Ge2O6Sn (C2) (+2.4% (001) biaxial strain) was studied in r2SCAN meta-GGA, where its a-axis length equals 9.367 Å, its unit-cell parameter b equals 5.058 Å, its lattice constant c equals 5.791 Å, its calculated density equals 4.358 g/cm^3, its average nearest-neighbor distance equals 1.769 Å and its shortest O nearest-neighbour distance equals 1.738 Å.
Within PBE+D3(BJ), ordered Hf0.2Ti0.8Se2 (P-3m1) (+0.8% (0001) biaxial strain) is found to have an a-axis length of 3.563 Å, a lattice constant c of 29.26 Å, a calculated density of 5.986 g/cm^3, an average nearest-neighbor distance of 2.575 Å, a shortest Ti nearest-neighbour distance of 2.557 Å and a distance from Ti to its farthest first-shell neighbor of 2.559 Å.
Within DFT (PBEsol), GeSb2Se4 (I-4m2) (at 6 gigapascals) is found to have an a-axis length of 5.503 Å, a lattice constant c of 10.77 Å, a calculated density of 6.436 g/cm^3, an average nearest-neighbor distance of 2.702 Å, a shortest Sb nearest-neighbour distance of 2.751 Å and a distance from Sb to its farthest first-shell neighbor of 2.843 Å.
Within DFT (PBE), Ruddlesden-Popper Fe2O6Sr3 (I4/mmm) (+2.4% (110) biaxial strain) is found to have an a-axis length of 3.921 Å, a lattice constant c of 20.70 Å, a calculated density of 4.914 g/cm^3, an average nearest-neighbor distance of 2.139 Å, a shortest O nearest-neighbour distance of 1.949 Å and a distance from O to its farthest first-shell neighbor of 1.986 Å.
Within DFT (PBEsol), AlB3N2P2 (R3m) (at 6 gigapascals) is found to have an a-axis length of 3.014 Å, a lattice constant c of 29.46 Å, a calculated density of 3.211 g/cm^3, an average nearest-neighbor distance of 1.778 Å, a shortest Al nearest-neighbour distance of 1.847 Å and a distance from Al to its farthest first-shell neighbor of 1.888 Å.
ordered GaTe0.125Se0.875 (P3m1) (-1.6% (0001) biaxial strain) was studied in PBE+D3(BJ), where its a-axis length equals 3.758 Å, its lattice constant c equals 32.32 Å, its calculated density equals 5.200 g/cm^3, its average nearest-neighbor distance equals 2.470 Å, its shortest Te nearest-neighbour distance equals 2.599 Å and its distance from Te to its farthest first-shell neighbor equals 2.599 Å.
Au4SnSb (R3) (at 8 GPa) was studied in r2SCAN meta-GGA, where its a-axis length equals 5.459 Å, its lattice constant c equals 13.51 Å, its calculated density equals 14.70 g/cm^3 and its average nearest-neighbor distance equals 2.808 Å.
Ba6Cr4O15Y2 (C2) was studied in PBE+U, where its a-axis length equals 17.47 Å, its unit-cell parameter b equals 5.927 Å, its lattice constant c equals 8.457 Å and its β angle of the conventional unit cell equals 90.70 deg.
Within PBE+D3(BJ), Se4SnV (P-3m1) (ferromagnetic) is found to have an a-axis length of 3.650 Å, a lattice constant c of 11.64 Å, a calculated density of 6.004 g/cm^3 and an average nearest-neighbor distance of 2.613 Å.
Within DFT (PBEsol), a two-dimensional crystal of GeO2Ta2 is found to have an a-axis length of 3.009 Å, an average nearest-neighbor distance of 2.065 Å and a z_max − z_min of the atomic positions of 6.941 Å.
InAlO3 (Pm-3m) was studied in r2SCAN meta-GGA, where its a-axis length equals 3.667 Å, its calculated density equals 6.394 g/cm^3 and its average nearest-neighbor distance equals 1.985 Å.
Within r2SCAN+D3(BJ), Bi3SbSTe5 (P1) is found to have an a-axis length of 4.312 Å, a unit-cell parameter b of 7.442 Å, a lattice constant c of 10.62 Å, a calculated density of 7.120 g/cm^3, an average nearest-neighbor distance of 2.936 Å and a shortest S nearest-neighbour distance of 2.545 Å.